{"compound": "Mg2HfTiO6", "space_group": "R3", "method": "DFT (PBEsol)", "remark": "doubtful: two programs disagree under PBEsol", "hole conductivity effective mass (directional harmonic mean) [m_e]": 2.668}
{"compound": "RbLiNa2SeS", "space_group": "Imm2", "method": "r2SCAN+SOC", "hole conductivity effective mass (directional harmonic mean) [m_e]": 0.930}
{"compound": "CdBeSSe", "space_group": "P3m1", "method": "r2SCAN+rVV10", "hole conductivity effective mass (directional harmonic mean) [m_e]": 0.436}
{"compound": "MgLi2SiSSe3", "space_group": "Cm", "method": "DFT (LDA)", "remark": "doubtful", "hole conductivity effective mass (directional harmonic mean) [m_e]": 1.013}
{"compound": "monoclinic RbTlHgS2", "space_group": "P2/c, monoclinic", "method": "optB88-vdW", "hole conductivity effective mass (directional harmonic mean) [m_e]": 0.881}
{"compound": "LiAlS2", "space_group": "R-3m", "method": "AM05", "hole conductivity effective mass (directional harmonic mean) [m_e]": 0.766}
{"compound": "orthorhombic Al3As2Sb", "space_group": "Imm2, orthorhombic", "method": "SCAN+rVV10", "remark": "doubtful", "hole conductivity effective mass (directional harmonic mean) [m_e]": 0.244}
{"compound": "BeCdSn2P4", "space_group": "I-4", "method": "r2SCAN+D3(BJ)", "hole conductivity effective mass (directional harmonic mean) [m_e]": 0.216}
{"compound": "NaZnP", "space_group": "P63/mmc", "method": "SCAN", "hole conductivity effective mass (directional harmonic mean) [m_e]": 0.235}
{"compound": "monoclinic ScInNb2S8", "space_group": "P2, monoclinic", "method": "HLE17", "hole conductivity effective mass (directional harmonic mean) [m_e]": 0.493}
{"compound": "tetragonal CaAg2Se2", "space_group": "I4/mmm, tetragonal", "method": "MS0", "remark": "doubtful", "hole conductivity effective mass (directional harmonic mean) [m_e]": 0.371}
{"compound": "tetragonal ordered Mo0.25W0.75S3", "space_group": "P4, tetragonal", "method": "rVV10", "hole conductivity effective mass (directional harmonic mean) [m_e]": 1.411, "Hill-averaged shear modulus GH [GPa]": 15.68, "Young's modulus E in the Hill approximation [GPa]": 41.04, "highest Gamma-point phonon wavenumber of the calculated cell [1/cm]": 529.6, "VRH Poisson's ratio": 0.309}
{"compound": "In2AlGa3N6", "space_group": "P1", "method": "DFT (r2SCAN)", "hole conductivity effective mass (directional harmonic mean) [m_e]": 0.405}
{"compound": "tetragonal ordered Cs0.5K0.5HCl2", "space_group": "I422, tetragonal", "method": "DFT (LDA)", "hole conductivity effective mass (directional harmonic mean) [m_e]": 1.085, "Hill-averaged shear modulus GH [GPa]": 6.02, "Young's modulus E in the Hill approximation [GPa]": 16.41, "C11 [GPa]": 26.87, "C12 [GPa]": 22.65}
{"compound": "monoclinic Sb2STeSe", "space_group": "P2/m, monoclinic", "method": "DFT (LDA)", "remark": "doubtful", "hole conductivity effective mass (directional harmonic mean) [m_e]": 0.164}
{"compound": "monoclinic La2YLuO6", "space_group": "P2_1/c, monoclinic", "method": "WC", "hole conductivity effective mass (directional harmonic mean) [m_e]": 1.054}
{"compound": "monoclinic ordered CsBeBr2.5Cl0.5", "space_group": "Cm, monoclinic", "method": "DFT (PBEsol)", "hole conductivity effective mass (directional harmonic mean) [m_e]": 3.139, "Hill-averaged shear modulus GH [GPa]": 4.21, "Young's modulus E in the Hill approximation [GPa]": 10.98, "highest Gamma-point phonon wavenumber of the calculated cell [1/cm]": 566.0, "formation energy referenced to the C2/m phases of CsBeCl3 and CsBeBr3 [meV atom⁻¹]": -2.639, "VRH Poisson's ratio": 0.303}
{"compound": "monoclinic Ca6SeTe3S2", "space_group": "C2, monoclinic", "method": "DFT (PBEsol)", "hole conductivity effective mass (directional harmonic mean) [m_e]": 0.354, "Hill-averaged shear modulus GH [GPa]": 30.75, "Young's modulus E in the Hill approximation [GPa]": 75.83, "highest Gamma-point phonon wavenumber of the calculated cell [1/cm]": 249.2, "formation energy referenced to the C2/m phases of Ca6SeTe5 and Ca6SeS5 [meV atom⁻¹]": 40.52, "VRH Poisson's ratio": 0.233}
{"compound": "monoclinic Sc2Te3", "space_group": "P2_1/m, monoclinic", "method": "mTASK", "hole conductivity effective mass (directional harmonic mean) [m_e]": 0.281}
{"compound": "Tl2HSBr", "space_group": "P4mm", "method": "DFT (r2SCAN)", "hole conductivity effective mass (directional harmonic mean) [m_e]": 0.397}
{"compound": "rhombohedral ZnAlSbTe", "space_group": "R3m, rhombohedral", "method": "LAK", "hole conductivity effective mass (directional harmonic mean) [m_e]": 0.222}
{"compound": "monoclinic Tl2SnMg2Te4", "space_group": "C2/m, monoclinic", "method": "MS0", "hole conductivity effective mass (directional harmonic mean) [m_e]": 0.285}
{"compound": "tetragonal YNbSe4", "space_group": "I4_1/a, tetragonal", "method": "DFT (PBEsol)", "remark": "doubtful", "hole conductivity effective mass (directional harmonic mean) [m_e]": 0.684}
{"compound": "MgTa2O6", "space_group": "C2/m", "method": "AM05", "hole conductivity effective mass (directional harmonic mean) [m_e]": 2.775}